First-principles data

| formula | space group | case | functional | remark | result |
|---|---|---|---|---|---|
| LaH$_{2}$Cl | R-3m | two-dimensional (2D) nanosheet, 1-layer | r²SCAN+D3(BJ) | - | EA 3.84 eV |
| In$_{2}$Se | P-3m1 | (10-10) surface plane, 10.5 Å slab | DFT (LDA) | - | DOS near E$_{F}$ (about ±0.2 eV) 0.202 states/eV per atom |
| RbKAuSb | Ama2 | neutral K-on-Au antisite, 32-atom cell, from the pure elements | DFT (LDA) | doubtful: it includes the strain energy of another functional's geometry | formation energy 0.58 eV |
| Ag2AsOF5 | Imm2 | S substituting for O, 1 in 4 | hybrid DFT (HSE06) | - | calculated maximum gap around the Fermi energy 2.778 eV; calculated HOMO-LUMO gap 2.778 eV |
| TiW$_{7}$ | P-4m2 | zirconium on the titanium site, 1 out of 4 | DFT (PBEsol) | - | substitutional energy 0.72 eV |
| ordered Mg$_{0.4}$Cd$_{0.6}$S$_{0.4}$Se$_{0.6}$ | Cm | (010) surface plane, 4.2 Å slab | MS-B86bl | doubtful: it includes the strain energy of another functional's geometry | surface formation energy 0.26 J m⁻² |
| VNiSi | Pnma | (100) surface plane, 14.8 Å slab | PET-OMat-S (machine-learned potential) | - | surface formation energy 2.92 J m⁻² |
| SrAl$_{12}$ | C2/m | germanium on the aluminum site (site 3 of 3), 1 out of 24 | hybrid DFT (HSE06) | - | DOS near E$_{F}$ (about ±0.4 eV) 0.365 states/eV per atom |
| Sr2TeH2 | C2/m | - | DFT (r2SCAN) | - | directionally averaged hole effective mass (harmonic mean) 0.640 mₑ |
| Ca$_{3}$Mg$_{2}$Ag | C2/m | neutral antisite magnesium on the calcium sublattice (next to 3 Ag, 6 Ca and 5 Mg), pure-element reservoirs, 36-atom supercell | DFT (r2SCAN) | - | formation energy 0.35 eV |
| ordered W$_{0.5}$Mo$_{0.5}$Ge | P-6m2 | (11-20) surface plane, 7.9 Å slab | r²SCAN+SOC | - | calculated bandgap energy 0.00 eV |
| Ni$_{2}$AuSe$_{3}$ | P-3m1 | palladium on the nickel site (6-fold site), 1 out of 12 | DFT (r2SCAN) | - | unit-cell edge length a 7.088 Å; lattice constant c 5.000 Å; ⟨d⟩ from the doped site to its 6 NNs 2.551 Å; per-atom volume change ΔV/V$_{0}$ 1.158 % |
| CaGeP2O8 | C2/c | Si substituting for Ge, 1 in 4 | DFT (PBEsol) | - | substitutional energy -3.06 eV |
| IrCuO$_{4}$ | I4$_{1}$md | - | DFT (LDA) | doubtful: it includes the strain energy of another functional's geometry | ΔH$_{f}$ -0.99 eV atom⁻¹ |
| SrRuGe$_{3}$ | I4mm | (100) surface plane, 8.9 Å slab | MACE-MPA-0 (machine-learned potential) | - | surface formation energy 0.81 J m⁻² |
| Zr4IrGa | I422 | neutral Zr-on-Ir antisite, 24-atom cell, from the pure elements | WC | doubtful: it includes the strain energy of another functional's geometry | formation energy 2.30 eV |
| CsGeSbBr$_{6}$ | P312 | (11-20) surface plane, 7.2 Å slab | DFT (r2SCAN) | - | valence band maximum below the vacuum level 6.47 eV |
| ordered MoS$_{0.5}$Se$_{0.5}$Te | P1 | phosphorus on the selenium site, 1 out of 6 | DFT (LDA) | doubtful | net magnetic moment of the simulation cell (spin only) 0.000 μ_B; highest spin moment of any atom 0.000 μ_B |
| LaYP$_{2}$ | P4/mmm | - | hybrid DFT (HSE06) | - | DOS near E$_{F}$ (about ±0.4 eV) 0.054 states/eV per atom |
| InAl4PAs4 | Cm | (010) surface, 6.1 Å film | DFT (r2SCAN) | - | EA 4.85 eV |
| GaAl3P3As | - | (11-20) film, about 10 Å thick (on the ordered crystal's own axes), with N for the outermost As | HISS+SOC | - | EA 3.47 eV |
| TaNbSi | Fmmm | - | HISS+SOC | - | calculated bandgap energy 0.00 eV |
| Sc$_{5}$Ru$_{4}$In | P4/mmm | (101) surface plane, 9.4 Å slab | r²SCAN+rVV10 | doubtful | DOS near E$_{F}$ (about ±0.2 eV) 0.794 states/eV per atom |
| NiAl$_{6}$ | R-3 | - | DFT (r2SCAN) | - | DOS near E$_{F}$ (about ±0.4 eV) 0.354 states/eV per atom |
| RuPb$_{2}$ | I4/mcm | - | SevenNet-l3i5 (machine-learned potential) | - | VRH shear modulus G 16.48 GPa; Young's modulus E in the Hill approximation 46.38 GPa; second-order elastic constant C$_{11}$ 99.78 GPa; second-order elastic constant C$_{12}$ 89.06 GPa; second-order elastic constant C$_{13}$ 58.84 GPa; second-order elastic constant C$_{33}$ 139.7 GPa |
| YNb$_{2}$Pd$_{9}$ | P4/mmm | - | HISS | - | DOS near E$_{F}$ (about ±0.4 eV) 0.611 states/eV per atom |
| HfMoN$_{2}$ | P-6m2 | neutral nitrogen monovacancy (next to 3 Hf and 3 Mo), supercell of 32 atoms | DFT (PBEsol) | - | DOS near E$_{F}$ (about ±0.4 eV) 0.398 states/eV per atom |
| TbCu4In intermetallic | #216 | Ag substitutional on Cu, 1 in every 16 substituted | hybrid DFT (HSE06) | doubtful: it includes the strain energy of another functional's geometry | substitutional energy 0.21 eV |
| InFeF$_{3}$ | Pm-3m | mercury on the indium site, 1 out of 8 | r²SCAN-L | - | spin polarization around the Fermi energy -99.99 %; net magnetic moment of the simulation cell (spin only) 33 μ_B; highest spin moment of any atom 3.768 μ_B |
| Sc3Ir6AlGa20 | C2 | - | DFT (PBEsol) | - | DOS near E$_{F}$ (about ±0.4 eV) 0.423 states/eV per atom |
| ordered In$_{0.8}$Al$_{0.2}$P$_{0.8}$As$_{0.2}$ | I-4m2 | silicon on the aluminum site, 1 out of 5 | hybrid DFT (HSE06) | doubtful | substitutional energy 2.46 eV |
| NbV$_{2}$ | P6$_{3}$/mmc | (10-10) surface plane, 4.4 Å slab | WC | - | WF 3.60 eV |